Crystal & Case & Theory & Remark & E$_{t}$ − E$_{V}$ (+1/0, o-HfO$_{2}$) [eV] & E$_{t}$ − E$_{V}$ (0/-1, o-HfO$_{2}$) [eV] \\
\hline
H interstitial near the o-HfO$_{2}$(100)/a-SiO$_{2}$ interface & 1.0 Å deep in the amorphous SiO$_{2}$ measured from interface #2, number of bonds: 1 to O for charge +1 e, 1 to Hf and 1 to Si for charge -1 e & TASK & one site in one model; a metastable level in HSE06; the H stays a proton, with its electrons on the stack's own atoms; the same calculation in HSE06 missed its lab check & 5.19 & 2.98 \\